BN in the cubic F-43m structure with 3.12% of the B atoms replaced by Mg (2.7×10²¹ cm⁻³) (periodic charge-neutral doping, pristine r2SCAN lattice constants, SOC not included) was studied in HSE06 on r²SCAN geometries (remark: not checked against measurements; its carriers are neither clearly free nor bound), where its EC(doped) − EC(undoped) with the host cores aligned equals 0.022 eV, its CBM spectral weight equals 97 % and its Mg-projected weight of the conduction-band edge equals 2.3 %. Within TASK on r²SCAN geometries, ZnSe (F-43m) with As on 1.56% of the Se sites (3.4×10²⁰ cm⁻³) (periodic array of neutral dopants, at the undoped r2SCAN lattice, no spin-orbit coupling) (remark: not checked against measurements; its carriers are neither clearly free nor bound) is found to have an EC(doped) − EC(undoped) with the host cores aligned of 0.030 eV, a CBM spectral weight of 99 %, an As-projected weight of the conduction-band edge of 0.6 % and an Ec(minority spin) − Ec(majority spin) of 0.001 eV. 2H-MoS2 (space group P63/mmc) with Ge replacing 2.08% of the S atoms (7.7×10²⁰ cm⁻³) (layered crystal in bulk form, neutral dopant superlattice, r2SCAN+rVV10 cell parameters of the undoped host, SOC excluded) was studied in HSE06 on r²SCAN+rVV10 geometries (remark: not checked against measurements), where its EC(doped) − EC(undoped) with the host cores aligned equals 0.008 eV, its CBM spectral weight equals 95 % and its Ge-projected weight of the conduction-band edge equals 0.2 %. Within HSE06 on r²SCAN geometries, P63mc ZnO containing 1.2×10²¹ cm⁻³ of Mn_Zn substitutional defects (2.78% of Zn sites) (periodic charge-neutral doping, pristine r2SCAN lattice constants, SOC not included) (remark: not checked against measurements) is found to have an EC(doped) − EC(undoped) with the host cores aligned of 0.028 eV, a CBM spectral weight of 99 %, a Mn-projected weight of the conduction-band edge of 1.1 % and an Ec(minority spin) − Ec(majority spin) of 0.035 eV.